TiAlN2 (space group No. 156), (11-20) slab, 6.3 Å thin film by DFT (PBEsol) → VBM depth below vacuum 3.55 eV
monoclinic zinc tungstate, (001) slab, 4.9 Å thin film by HSE06@PBE → VBM depth below vacuum 9.11 eV
wurtzite InSb (space group P63mc), (10-10) surface, 12.0 Å film by hybrid DFT (HSE06) → VBM depth below vacuum 4.88 eV; vs experimental value: InSb (F-43m): ionisation energy 4.8 eV (sum of gap and electron affinity)
AuAlSe2 (space group No. 31), two-dimensional (2D) nanosheet, 3-layer slab by PBE+D3(BJ) (remark: doubtful) → VBM depth below vacuum 5.11 eV